Calculations on the point defect Ti_Fe in LiFeW2O8 (space group C2/c, no. 15) (1 out of 4) with DD-PBE0 (remark: not the ground state) yield a calculated electronic gap between occupied and empty levels of 0.000 eV, a net magnetic moment of the simulation cell (spin only) of 14 Bohr magnetons and a max. atomic spin moment ms of 3.954 Bohr magnetons.

With AM05, we obtain for a neutral Si vacancy (next to 4 Si) in Sn3Si5 (space group I-42m) (40-atom cell) a calculated electronic gap between occupied and empty levels of 0.000 eV.